Li2Ni13Au5 in P1, close pair | GGA-PBEsol | shortest distance between the two Li atoms 2.627 Å
Pt4LiCu11 in Pmmm, orthorhombic, middle dopant pair | r2SCAN meta-GGA | shortest distance between the two Li atoms 3.681 Å
Li2Ga22Ge3 in P1, triclinic, middle dopant pair | GGA-PBEsol | shortest distance between the two Li atoms 3.982 Å